First-principles data

Formula, Space group, Case, Theory, Remark, Result
ZnPt2Ti3, Pmma, "Hf-on-Ti substitution (next to 4 Pt, 4 Ti and 4 Zn), 1-in-12 replacement", hybrid DFT (HSE06), doubtful, total spin moment per cell 8.297 μB; maximum local spin moment 0.860 μB
Bi2GdO4Cl, P4/mmm, "Sn-on-Bi substitution, 25% Sn doping, -3% biaxial strain in the (001) plane", DFT (r2SCAN), -, total spin moment per cell 13 μB; maximum local spin moment 6.866 μB
Ga7P6Sb, R3m, "neutral antisite Ga on the P sublattice (site 2 of 6), calculated in a cell of 42 atoms", hybrid DFT (HSE06), "doubtful: a missing or small moment may come from starting with too little spin, or none", total spin moment per cell 0.000 μB; maximum local spin moment 0.000 μB
FeRbSe2, C2/c, "As-on-Se substitution, 1-in-16 replacement", DFT (PBEsol), "doubtful: the moment doesn't fit the electron count, so bands are partly filled on this k-mesh", total spin moment per cell 0.651 μB; maximum local spin moment 2.727 μB
VNbTi2O8, Immm, "Zr-on-Ti substitution, 1-in-8 replacement", r²SCAN+D3(BJ), -, total spin moment per cell 8 μB; maximum local spin moment 1.549 μB
BiSrSe2F, -, "Si-on-Bi substitution in a sheet, 1-in-4 replacement", DFT (r2SCAN), -, total spin moment per cell 1 μB; maximum local spin moment 0.280 μB
Sc3Al3N2O6, C2/m, "Mn substituting for Sc (4-fold site), 1 in 6", PBEsol+SOC, -, total spin moment per cell 3.999 μB; maximum local spin moment 3.593 μB; magnitude of the largest atomic orbital magnetic moment 0.036 μB
CuLi2AsS4, I-42m, "Cl-on-S substitution, 1-in-20 replacement", DFT (PBEsol), -, total spin moment per cell 0.995 μB; maximum local spin moment 0.105 μB
AgCrO3F, C2/m, "N substituting for O (1-fold site), 1 in 12", DFT (LDA), -, total spin moment per cell 1 μB; maximum local spin moment 0.447 μB
AlCrZnS4, Imma, "Pb-on-Al substitution, 1-in-4 replacement", PBEsol+SOC, "doubtful: the moment doesn't fit the electron count, so bands are partly filled on this k-mesh", total spin moment per cell 11.11 μB; maximum local spin moment 2.772 μB; magnitude of the largest atomic orbital magnetic moment 0.025 μB
zinc sulphide (ZnS), P3m1, "Fe-on-Zn substitution (site 1 of 8), 1-in-24 replacement", r²SCAN+rVV10, -, total spin moment per cell 4 μB; maximum local spin moment 3.385 μB
Ba2ZnSi2O7, C2/c, "H substituting for O (site 4 of 4), 1 in 14", DFT (r2SCAN), -, total spin moment per cell 1 μB; maximum local spin moment 0.108 μB